Computed values

compound & symmetry & system & functional & remark & result \\
\hline
HCO* dissociating to CH* + O* on Al/Cu-terminated θ-CuAl$_2$(101) & - & - & harmonic transition-state theory on RPBE//rev-vdW-DF2 & the surface itself rearranges & log10 k$_{fwd}$ (s⁻¹) at 200 °C 10.7; log10 k$_{fwd}$ (s⁻¹) at 300 °C 11.2; log10 k$_{fwd}$ (s⁻¹) at 400 °C 11.5 \\
bixbyite indium(III) oxide & Ia-3, no. 206 & $\mathrm{Mo_{In}}$–$\mathrm{O_{i}}$ pair, in its lowest form at each charge & DFT-r2SCAN & the supercell may bias an open shell's anisotropy; not checked against measurements & P$_{min}$ (q = 0), lowest principal value of the elastic dipole tensor P$_{ij}$ (P > 0 for expansion) -1.7 eV; intermediate eigenvalue of the elastic dipole tensor in charge state 0 (positive for lattice expansion) 2.6 eV; maximum eigenvalue of the elastic dipole tensor P$_{ij}$ for q = 0 (positive = expansive) 4.7 eV \\